{"formula": "Mg2Ni2RhZn5", "sg": "P4/mbm", "xc": "r²SCAN", "free-carrier plasma energy without interband screening [eV]": 4.43, "smallest principal Drude plasma energy ħω_p [eV]": 3.83, "lowest plasmon excitation energy [eV]": 14.01, "quasi-static Q_LSPR (−ε1/ε2) at 633 nm": 0.06, "solar-weighted absorptance of an optically thick sample [%]": 41, "visible light transmission (VLT) through a 10 nm film [%]": 27}